At the r²SCAN level, a Ca4Se3(11-20) slab (space group R-3m, rhombohedral) (10.3 Å film) shows a vacuum work function of 2.5 eV.

At the PBEsol level, a (11-20) film of PtB (about 9 Å thick, with Pd for the outermost Pt) shows a vacuum work function of 4.8 eV.

At the optPBE-vdW level, a VPd5(100) slab (space group Cmmm, orthorhombic) (5.8 Å film) shows a vacuum work function of 4.9 eV.

At the PBEsol level, a cementite-type Cr3C(010) slab (13.2 Å film) shows a vacuum work function of 4.2 eV.

At the PBEsol level, a (11-20) surface slab of Ba2AuCu (about 9 Å thick, with Hg for the outermost Au) shows a vacuum work function of 2.7 eV.

At the LDA level, the (100) surface of Ag8In3 (space group C2/m) (13.5 Å film) shows a vacuum work function of 4.2 eV.

At the PBEsol+D3(BJ) level, a Mg2Ga(10-10) slab (space group P-62m, hexagonal) (4.7 Å film) (remark: doubtful) shows a vacuum work function of 4.1 eV.

At the HISS level, a Sc3Ir2In3(10-10) slab (space group P-62m, hexagonal) (12.8 Å film) shows a vacuum work function of 3.6 eV.

According to r²SCAN, a CrMn2Ga(110) slab (space group P4/mmm, tetragonal) (4.0 Å film) has a vacuum work function of 4.4 eV.

According to PBEsol, a Mn4Co3Ni(100) slab (space group I4/mmm, tetragonal) (4.0 Å film) has a vacuum work function of 4.7 eV.

According to HSE06, a PdAl3(100) slab (space group Pnma, orthorhombic) (10.1 Å film) (remark: doubtful: the cells may differ in a second way, such as a distortion that only some of them made, so their differences needn't come from the stated change) has a vacuum work function of 4.4 eV.

According to PBEsol, a LuBiO2(11-20) slab (space group R-3m, rhombohedral) (5.1 Å film) has a vacuum work function of 3.1 eV.

At the r²SCAN level, a (110) surface slab of WIr (about 8 Å thick ({100} on the underlying cubic axes), with Ni for the outermost Ir) shows a vacuum work function of 4.3 eV.

According to PBEsol, a (100) surface slab of Sc3PdO (about 9 Å thick (on the ordered crystal's own axes)) has a vacuum work function of 2.8 eV.

According to r²SCAN, a MoRuAl4(010) slab (space group Cmmm, orthorhombic) (4.2 Å film) (remark: doubtful) has a vacuum work function of 3.5 eV.

According to TM, a (0001) surface slab of HfPd3 (about 12 Å thick) has a vacuum work function of 5.0 eV.

According to r²SCAN, a WMo4Si3(101) slab (space group I4/mcm, tetragonal) (8.7 Å film) has a vacuum work function of 4.4 eV.

At the AM05 level, a RhNi2Zn3(101) slab (space group P4/mmm, tetragonal) (5.5 Å film) shows a vacuum work function of 4.2 eV.

At the PBEsol level, an YbRu2Si2(100) slab (space group I4/mmm, tetragonal) (6.2 Å film) shows a vacuum work function of 4.4 eV.

According to HSE06, the (100) surface of YZnSn2 (space group P4/nmm) (8.6 Å film) has a vacuum work function of 3.9 eV.

At the MGGAC level, the (001) surface of NbVB (space group I4/mmm) (6.5 Å film) shows a vacuum work function of 3.5 eV.

According to r²SCAN, a CaPtAs(11-20) slab (space group P-6m2, hexagonal) (6.3 Å film) has a vacuum work function of 4.1 eV.

According to HSE06, a (111) surface slab of Cu3Sn (about 9 Å thick, with Al for the outermost Sn) (remark: doubtful: this k-mesh is coarse for a metal) has a vacuum work function of 4.6 eV.

At the PBEsol level, a ThAu2Si2(100) slab (space group I4/mmm, tetragonal) (4.3 Å film) shows a vacuum work function of 4.3 eV.

At the r2SCAN+rVV10 level, the (001) surface of LaNiAu2 (space group Cmcm) (15.0 Å film) shows a vacuum work function of 4.4 eV.

According to PBEsol, a PdGaO2(10-10) slab (space group R-3m, rhombohedral) (8.4 Å film) has a vacuum work function of 5.6 eV.

According to SOGGA, the (110) surface of CoNiCuAl3 (space group P4mm) (4.1 Å film) has a vacuum work function of 4.8 eV.

At the HSE06 level, a Fe2Ni5(001) slab (space group C2/c, monoclinic) (12.7 Å film) shows a vacuum work function of 4.0 eV.

At the LDA level, the (10-10) surface of Hf2Ni4ZnAl (space group P-3m1) (10.5 Å film) shows a vacuum work function of 3.7 eV.

At the PBEsol level, an Y2InN(001) slab (space group Cmcm, orthorhombic) (4.8 Å film) shows a vacuum work function of 3.0 eV.

At the r²SCAN level, an IrAsTe(001) slab (space group P2_1/c, monoclinic) (6.2 Å film) shows a vacuum work function of 4.8 eV.

At the BEEF-vdW level, a Cs2Ga3(101) slab (space group I4/mmm, tetragonal) (17.3 Å film) shows a vacuum work function of 2.0 eV.